formula & symmetry & system & functional & defect formation energy [eV] \\
\hline
ordered K$_{0.5}$Li$_{0.5}$Br & Cmcm, no. 63 & neutral point defect V$_{Li}$, 32-atom cell, from the pure elements & PBEsol & 4.15 \\